Computed values

Q: What does r2SCANh give for Zn8Ge8MoTe7O48 (P312, No. 149)?
A: The volume per atom is 10.7 Å3/atom.

Q: What does r2SCAN+U give for Cu8MgMn7O16 (P-1)?
A: The volume per atom is 11.4 Å3/atom.

Task: estimate the r2SCAN result for Zr32SiTe31 (Cm, No. 8).
Answer: volume per atom 24.6 Å3/atom

Q: What does optB86b-vdW give for MoTeSe (P-3m1)?
A: The volume per atom is 22.9 Å3/atom.

Task: estimate the r2SCAN result for La3AsS6 (Cmc21).
Answer: volume per atom 27.6 Å3/atom

Task: estimate the HSE06 result for Ag2BeSiSe4 (I-4).
Answer: volume per atom 22.4 Å3/atom

Q: What does r2SCAN give for Rh5Sc2P2 (P4/mmm, No. 123)?
A: The volume per atom is 14.9 Å3/atom.

Q: What does HSEsol give for NbBi7Si8O28 (P1, No. 1)?
A: The volume per atom is 13.0 Å3/atom.